{"compound": "ordered In0.125Al0.875N", "space_group": "#8", "system": "Sc_In, ordered phase of the alloy", "method": "r2SCAN meta-GGA", "shortest Sc–N separation, defect charge +1 [Å]": 2.01, "displacement of Sc from the lattice site in charge state +1 [Å]": 0.01, "shortest Sc–N separation, defect charge 0 [Å]": 2.03, "displacement of Sc from the lattice site in charge state 0 [Å]": 0.05}